Simulation summary

rev-vdW-DF2 predicts that Sc on one N site 4.3 Å below the TiN(100) surface (off-site relaxation of Sc) (remark: this method missed its lab check on pure metals) has a ΔE_sub for Sc replacing N, bulk Sc and gas-phase NH3 − 3/2 H2 references of 9.83 eV.